| Formula | Symmetry | Case | Theory | Remark | Surface energy [J/m2] |
|---|---|---|---|---|---|
| gallium antimonide | No. 166 | (11-20) slab, 8.7 Å thick film | HSE06 | doubtful: it includes the strain energy of another functional's geometry | 0.6 |
| KGaSe2 | C2/c | (001) surface, 21.4 Å film | PET-OMat-S (machine-learned potential) | - | 0.3 |
| Ir2Si | Fm-3m | (110) surface, 11.9 Å film | r²SCAN+SOC | doubtful: it includes the strain energy of another functional's geometry | 2.2 |
| Hg3STe2 | Imm2 | (100) surface, 8.9 Å film | HSE06 | doubtful: it includes the strain energy of another functional's geometry | 0.1 |
| Ru5Ta2V | No. 55 | (100) slab, 13.3 Å thick film | optB88-vdW | doubtful: it includes the strain energy of another functional's geometry | 3.1 |
| Pt8V | No. 139 | (110) slab, 17.6 Å thick film | r²SCAN+D3(BJ)-ATM+SOC | doubtful: it includes the strain energy of another functional's geometry | 2.1 |
| PdV | No. 62 | (100) slab, 13.8 Å thick film | SevenNet-l3i5 (machine-learned potential) | - | 1.3 |
| AlCY | No. 63 | (110) slab, 16.2 Å thick film | HSE06 | doubtful: it includes the strain energy of another functional's geometry | 2.3 |
| MnIr4 | I4/m | (110) surface, 8.5 Å film | SevenNet-l3i5 (machine-learned potential) | not the ground state | 2.6 |
| Ge2SeTe | Cm | (010) surface, 8.1 Å film | r²SCAN | - | 0.3 |
| Ti5Rh4Pt | P4/mmm | (110) surface, 6.1 Å film | LDA | doubtful: it includes the strain energy of another functional's geometry | 2.5 |
| FeIr2Rh | No. 139 | (100) slab, 7.6 Å thick film | PBEsol | - | 3.1 |